{"compound": "CsRbNaIrCl6", "space_group": "F-43m", "method": "WC", "remark": "doubtful: it includes the strain energy of another functional's geometry", "mixing energy relative to Rb₂NaIrCl₆ and Cs₂NaIrCl₆ in the Fm3̄m structure [meV/atom]": 0.521}